Pd(111) with adsorbed CF2 and no other surface species or termination layer, coverage 0.95 per nm², intact by r2SCAN+rVV10 => adsorption-induced deformation energy of the surface 0.11 eV, adsorbate deformation energy 0.06 eV, interaction energy of the strained adsorbate and surface in the distortion/interaction analysis -3.05 eV, dispersion component of the adsorption energy from the nonlocal correlation functional -0.23 eV, zero-point energy change upon adsorption (ΔZPE) 0.07 eV, harmonic wavenumber of the highest-frequency adsorbate mode 1059 cm⁻¹
surface-bound CO on the (111) facet of rhodium, 1.01 nm² cell by rev-vdW-DF2 => φ (coverage 1.0 nm⁻²) 5.77 eV, mean net charge per adsorbate from Bader analysis, coverage 1.0 per nm² -0.33 e, φ (coverage 4.0 nm⁻²) 6.57 eV, mean net charge per adsorbate from Bader analysis, coverage 4.0 per nm² -0.29 e, φ (coverage 6.0 nm⁻²) 6.90 eV, mean net charge per adsorbate from Bader analysis, coverage 6.0 per nm² -0.26 e